Computed values

When a Ga atom (bonded to 5 O; 3.82 Å from the defect) at interstitial H (charge +1; as a hydroxyl; nearest metals Ga at 2.3 Å, Zn at 2.4 Å, Zn at 2.5 Å, Ga at 2.6 Å and Zn at 3.2 Å) in a-InGaZnO4 (cooling rate 3 K/ps) is calculated with DFT-r2SCAN (remark: such values missed their lab check; a learned potential made the glass), the C_Q(⁷¹Ga) is -6.6 MHz and the quadrupolar asymmetry is 0.61.